Computed values

[HSE06] Mg2Cd2Se3Te (R3m), Br substituting for Te, 1 in 4: calculated widest gap near the Fermi level = 1.695 eV, calculated gap between filled and empty levels = 0.000 eV
[r2SCAN] RhPdZnGa (110) surface (No. 99), 10.7 Å film: surface energy = 1.36 J/m2
[HISS] LiH2N (No. 15), ultrathin sheet, 2 layers: ionization potential = 5.73 eV
[HSE06] Ti2In5 (100) surface (No. 127), 9.9 Å film: work function = 3.91 eV
[mBJ] carbon dioxide (CO2) (No. 5) (remark: doubtful): hole mass (harmonic mean over directions) = 4.600 m_e
[PBEsol] FeCo2Ga (110) surface (No. 225), 4.0 Å film: density of states within about 0.2 eV of the Fermi level = 1.059 states/eV per atom, spin polarisation near the Fermi level = -46.50 %, largest spin moment on one atom = 2.712 μB
[r2SCAN] Al5P4Sb (No. 82), neutral P self-interstitial, 40-atom cell: net spin moment of the cell = 1 μB, largest spin moment on one atom = 0.289 μB
[r2SCAN] Na2PtS2 (Cmc21), (100) surface, 5.3 Å film: calculated band gap = 0.00 eV
[PET-OMAD-S (machine-learned potential)] Cu7Al (No. 225), neutral H at an interstitial site, 32-atom cell, Al-rich: formation energy = 0.26 eV
[PET-OMat-S (machine-learned potential)] Ca4PtAu (No. 123): volume = 30.0 Å³/atom
[r2SCAN] Zr2InN (No. 11), O-on-N substitution, 1 in 8: lattice constant a = 3.256 Å, lattice constant b = 4.642 Å, lattice constant c = 9.255 Å, mean distance from the doped site to its 6 nearest neighbours = 2.315 Å, change in volume per atom = -0.102 %
[HSE06] La4SnSe3 (100) surface (No. 139), 12.3 Å film: calculated band gap = 0.00 eV